Computed values

At the HSE06 level, orthorhombic GaHf2In3Pd6 (Cmmm) shows a calculated bandgap energy of 0.00 eV. According to MACE-MPA-0 (machine-learned potential), cubic AuIr4Lu (F-43m) (remark: without LO-TO splitting) has an ω_max(Γ) of 206 cm-1. According to SG4, tetragonal Cu2RhW (P4/mmm) has a volume of 13.1 A^3/atom. At the r²SCAN level, ZrTaWMo (Pm) shows an average Zr-site bond length (14 nearest neighbors) of 3.040 Å. At the r²SCAN level, monoclinic Li3ClIBr (Cc) (remark: doubtful) shows a directionally averaged hole effective mass (harmonic mean) of 1.682 m0. According to r²SCAN, cubic PbCoNb (F-43m) (on the lattice of NbIrPb) has a net spin moment of 0.00 μB per atom. At the PET-MAD-S 1.6 (machine-learned potential) level, cubic GaPtSi (F-43m) shows a Hill-averaged shear modulus G_H of 21.89 GPa, an E_Hill of 62.14 GPa, an elastic tensor component C11 of 144.7 GPa, an elastic tensor component C12 of 121.1 GPa, an elastic tensor component C44 of 33.01 GPa and a Poisson's ratio (Voigt–Reuss–Hill average) of 0.420. According to r2SCAN+D3(BJ), HfCl3Br (Pmn21) has a volume of 33.2 A^3/atom. According to PET-OMAD-S (machine-learned potential), monoclinic PbSn2Ca3Te6 (C2/m) (+0.5% biaxial strain in the (001) plane) has an energy relative to the unstrained structure of 0.405 meV per atom and a mean in-plane stress (negative in compression) of 0.406 GPa. According to HSE06, tetragonal Pt2MnNb (I4/mmm) (remark: not the ground state) has a volume of 15.6 A^3/atom. At the r²SCAN level, tetragonal Ni2B (I4/mcm) (+2% biaxial strain in the (001) plane) shows a density of states within about 0.2 eV of the Fermi energy of 0.640 states/eV per atom, an energy relative to the unstrained structure of 10.32 meV per atom and a mean in-plane stress (negative in compression) of 9.265 GPa. At the PBEsol level, tetragonal WTaO4 (P-421m) shows a volume of 11.4 A^3/atom. In the lab, Cu (Fm-3m) shows a resistivity of 1.72 μΩ cm (OFHC copper) and an electron–phonon coupling constant of 0.08 (femtosecond pump-probe reflectivity). In the lab, Cu (fcc, Fm-3m) shows a resistivity of 1.67 μΩ cm (293 K). At the r²SCAN level, Cu (R-3m) shows a phonon-limited in-plane resistivity ρ_ab at 300 K of 1.966 micro-ohm cm, a c-axis electron-phonon resistivity at 300 K of 1.891 micro-ohm cm, a dimensionless electron–phonon coupling λ_el-ph of 0.137 and an average distance an electron travels between collisions at 300 K of 37.18 nm. According to HISS, tetragonal Co2CaSiSb (I4mm) has a volume of 16.6 A^3/atom. At the PET-OMAD-S+D3(BJ) (machine-learned potential) level, trigonal Sn4GeS4Se6 (P3m1) (remark: doubtful: it relaxed to a cell whose proportions differ from the given one's by over 8%) shows a volume of 21.9 A^3/atom. At the r²SCAN level, orthorhombic InSc3N4 (Pmmm) shows a volume of 11.8 A^3/atom.